the reaction SiH2N(CH3)2* → SiHN(CH3)2* + H* on Mo(110) was studied in rev-vdW-DF2 (remark: not checked against measurements), where its reaction energy with each species adsorbed separately equals -0.31 eV.
Within transition-state theory with Eckart tunneling on ωB97M-V//ωB97X-D3(BJ), the gas-phase oxidative-addition pathway from PtCl₂(CO) + Si₂H₆ to Pt(SiH₃)₂Cl₂(CO) (remark: this method missed its lab check on rates; in ωB97M-V at 300 °C it's limited by collisions, so only an upper bound; overstated, as the saddle lies below the reactants; may be far slower at low pressure) is found to have a log10 k at 100 °C (high-pressure limit, k in cm³ molecule⁻¹ s⁻¹) of -9.5, a log10 k at 200 °C (high-pressure limit, k in cm³ molecule⁻¹ s⁻¹) of -9.5, a log10 k at 300 °C (high-pressure limit, k in cm³ molecule⁻¹ s⁻¹) of -9.4 and a log10 k at 400 °C (high-pressure limit, k in cm³ molecule⁻¹ s⁻¹) of -9.5.
Within RPBE + Boltzmann transport with electron-phonon scattering, CsCl-type MgRh (Pm-3m) (remark: the same calculation in r2SCAN missed its lab check) is found to have a phonon contribution to the electrical resistivity at 295 K of 5.00 uOhm cm and an electron mean free path at 295 K, ρλ/ρ$_{ph}$ of 16.1 nm.
An O atom (bonded to 1 In and 2 Zn at 1.84 to 2.11 Å) in a-InGaZnO (In:Ga:Zn = 2:1:3) (melt-quench model no. 2, without defects) was studied in r²SCAN (remark: such values missed their lab check; a learned potential made the glass), where its ¹⁷O quadrupolar coupling constant C_Q equals 4.02 MHz and its EFG tensor asymmetry equals 0.36.
Within HSE, F on O's site next to interstitial F in monoclinic HfO2 (P21/c) (charge -1, spin 1/2, on the O site with 3 Hf at a mean 2.08 Å, about C1 symmetry, nucleus: Hf with 7 O at 2.07 to 2.30 Å, 3.27 Å from the atom with the most spin) (remark: hardly checked against measurements for such a metal; the orbital term is left out, and may be large; the isotropic part lacks core polarization) is found to have an isotropic hyperfine coupling constant of ¹⁷⁷Hf of -16.0 MHz and a dipolar ¹⁷⁷Hf hyperfine coupling constant T (A∥ = a$_{iso}$ + 2T) of 5.14 MHz.
N trapped at a vacancy in Pd (Fm-3m) was studied in r²SCAN (remark: not checked against measurements; run without spin, though r2SCAN would give the crystal moments), where its log₁₀(N$_{vac}$/N$_{host}$) for a trapped N fraction of 0.5 at T = 100 °C equals -5.1, its log₁₀(N$_{vac}$/N$_{host}$) for a trapped N fraction of 0.5 at T = 400 °C equals -3.0 and its log₁₀(N$_{vac}$/N$_{host}$) for a trapped N fraction of 0.5 at T = 800 °C equals -2.0.
Within r2SCAN+rVV10, tetragonal P42/nmc HfO$_2$ with N occupying 6.25% of anion sites and compensating V_O on 3.12% of O sites (Hf$_{32}$O$_{58}$N$_4$ supercell, cell shape and volume relaxed to zero stress) (remark: the tetragonal cell is distorted, and is tetragonal only on average) is found to have an ECN of Hf of 6.7, an average bond length of Hf of 2.143 Å, an ECN of O of 3.5, an average bond length of O of 2.143 Å, an ECN of N of 3.9 and an average bond length of N of 2.165 Å.
ruthenocene on clean Ta(110) (undissociated, 0.81 molecules/nm²) was studied in r2SCAN+rVV10 (remark: partly dissociated, with a bond stretched by over 18%), where its net Bader charge of the adsorbate equals -2.54 e and its Δφ upon adsorption equals -1.45 eV.